Q: What does r²SCAN+rVV10 give for the etch step (*O)3Si(CH3) + HF(g) + H2O(g) → (*O)2SiF(CH3) + *OH + H2O(g) (HF breaking the Si-O back bond, with H2O as the proton's relay) on α-cristobalite SiO2(101) with 4.9 × 10¹⁴ Si-CH3 cm⁻² (A_cell = 1.63 nm²) (remark: not checked against measurements)?
A: The co-adsorption energy of both molecules before reaction (negative if bound) is -0.99 eV, the reaction energy (from the separated reactants to the separated products) is 0.48 eV, the reaction energy (from the separated reactants to the separated products, at the best site found) is -0.51 eV and the reaction energy (from the separated reactants to the adsorbed products, before desorption) is 0.28 eV.

Task: estimate the r²SCAN+rVV10 result for the etch step (*N)2(*NH)SiF + HF(g) + NH3(g) → (*N)(*NH)SiF2 + *NH + NH3(g) (HF breaking the Si-N back bond (to *N), with NH3 as the proton's relay) on amorphous Si3N4 with 4.3 F and 4.3 NH per nm² (at the Si that starts bonded to F at 1.59, N at 1.69, N at 1.80 and N at 1.84 Å, whose 1.84 Å bond breaks, 1.16 nm² cell) (remark: not checked against measurements; one patch of a glass that a learned potential made; one site of one small amorphous model; the surface is metastable, as it has a lower form).
Answer: co-adsorption energy of both molecules before reaction (negative if bound) -1.46 eV